Simulation summary

Task: estimate the PBEsol result for TaMoO₄ (space group P2₁/c).
Answer: D(E) averaged from about 0.4 eV below to about 0.4 eV above E_F 0.472 states/eV per atom

Task: estimate the LDA result for the Sc_Zr defect in ordered Zr₀.₅Ti₀.₅Si₂ (space group Amm2) (doped with 20% scandium).
Answer: D(E) averaged from about 0.4 eV below to about 0.4 eV above E_F 0.274 states/eV per atom

Q: What does PBEsol give for Ti₃MoAl₈ (space group Amm2)?
A: The D(E) averaged from about 0.4 eV below to about 0.4 eV above E_F is 0.555 states/eV per atom.

Q: What does PW91 give for the V_Li (q = 0) defect in Heusler LiAg₂In (supercell of 32 atoms) (remark: doubtful)?
A: The D(E) averaged from about 0.4 eV below to about 0.4 eV above E_F is 0.312 states/eV per atom.

Task: estimate the LDA result for C15 TiCo2 (space group Fd-3m).
Answer: D(E) averaged from about 0.4 eV below to about 0.4 eV above E_F 1.419 states/eV per atom

Task: estimate the SCAN result for Hf₂TaNb₂CN₄ (space group Cm).
Answer: D(E) averaged from about 0.4 eV below to about 0.4 eV above E_F 0.332 states/eV per atom

Q: What does LDA give for the B_C defect (next to 4 V and 2 Zr) in ZrVC₂ (space group P4/mmm) (1-in-16 replacement)?
A: The D(E) averaged from about 0.4 eV below to about 0.4 eV above E_F is 0.412 states/eV per atom.

Task: estimate the r2SCAN result for the Cr_Mo defect (site 3 of 3) in W₂Mo₅ (space group C2/m) (1-in-20 replacement).
Answer: D(E) averaged from about 0.4 eV below to about 0.4 eV above E_F 0.547 states/eV per atom

Q: What does PBEsol give for a neutral Ta vacancy in BaTaS3 (space group P63/mmc) (30-atom cell) (remark: doubtful)?
A: The D(E) averaged from about 0.4 eV below to about 0.4 eV above E_F is 0.107 states/eV per atom.

Task: estimate the r2SCAN result for Sn₃Si₅C₄Ge₄ (space group P3m1).
Answer: D(E) averaged from about 0.4 eV below to about 0.4 eV above E_F 0.133 states/eV per atom

Task: estimate the PBE result for the Ni_Co defect in RhCo (space group P-6m2) (biaxial ε_∥ = +2% on (0001), 12.5% Ni).
Answer: D(E) averaged from about 0.4 eV below to about 0.4 eV above E_F 1.237 states/eV per atom, spin polarisation of the electronic states near the Fermi level -13.74 %, total magnetization of the cell 18.86 Bohr magnetons and maximum local spin moment 1.930 Bohr magnetons

Task: estimate the PBEsol result for the B_Si defect (site 1 of 3) in CSi₅ (space group C2/m) (doped with 10% boron).
Answer: D(E) averaged from about 0.4 eV below to about 0.4 eV above E_F 0.148 states/eV per atom

Q: What does rSCAN give for RuNiAl₂ (space group P4mm)?
A: The D(E) averaged from about 0.4 eV below to about 0.4 eV above E_F is 0.415 states/eV per atom.

Task: estimate the r2SCAN result for the V_In (q = 0) defect in Zr₂InC MAX phase (supercell of 32 atoms).
Answer: D(E) averaged from about 0.4 eV below to about 0.4 eV above E_F 0.378 states/eV per atom

Q: What does PBEsol give for the V_Ta (q = 0) defect (3-fold site) in TaMoN₂ (space group P3) (supercell of 36 atoms)?
A: The D(E) averaged from about 0.4 eV below to about 0.4 eV above E_F is 0.412 states/eV per atom.

Q: What does PBEsol give for a sheet of PtSe₂ (remark: doubtful: the average over energy may be far from the value at the Fermi level itself, and can even change the other way)?
A: The D(E) averaged from about 0.4 eV below to about 0.4 eV above E_F is 0.016 states/eV per atom.

Task: estimate the WC result for K₂WBr₃Cl₃ (space group Fmm2) (remark: doubtful).
Answer: D(E) averaged from about 0.4 eV below to about 0.4 eV above E_F 0.746 states/eV per atom

Q: What does SCAN give for the F_O defect (site 4 of 4) in SrLiFeO₃ (space group P2/m) (doped with 16.7% fluorine)?
A: The D(E) averaged from about 0.4 eV below to about 0.4 eV above E_F is 0.187 states/eV per atom, the spin polarisation of the electronic states near the Fermi level is -95.81 %, the total magnetization of the cell is 5 Bohr magnetons and the maximum local spin moment is 2.301 Bohr magnetons.

Task: estimate the PBE result for L12 YAl3 (space group Pm-3m).
Answer: D(E) averaged from about 0.4 eV below to about 0.4 eV above E_F 0.331 states/eV per atom

Q: What does r2SCAN give for the W_Mo defect (site 1 of 3) in TiMoN₂ (space group P-6) (1-in-9 replacement)?
A: The D(E) averaged from about 0.4 eV below to about 0.4 eV above E_F is 0.284 states/eV per atom.

Q: What does PBE give for the Ti_Si (q = 0) defect in ordered TiSi₀.₅Ge₀.₅ (space group Pmmm) (-1.2% biaxial epitaxial strain on (100) (ordered-phase indexing), 32-atom simulation cell)?
A: The D(E) averaged from about 0.4 eV below to about 0.4 eV above E_F is 0.752 states/eV per atom.

Task: estimate the PBEsol result for Hf substituting for Th in ThFe2 (space group Fd-3m) (12.5% Hf).
Answer: D(E) averaged from about 0.4 eV below to about 0.4 eV above E_F 1.266 states/eV per atom, spin polarisation of the electronic states near the Fermi level -45.20 %, total magnetization of the cell 23.24 Bohr magnetons and maximum local spin moment 1.693 Bohr magnetons

Task: estimate the PBEsol result for AgAl (space group P-6m2).
Answer: D(E) averaged from about 0.4 eV below to about 0.4 eV above E_F 0.246 states/eV per atom

Task: estimate the PBEsol result for TiRuNiAl (space group P4mm).
Answer: D(E) averaged from about 0.4 eV below to about 0.4 eV above E_F 0.462 states/eV per atom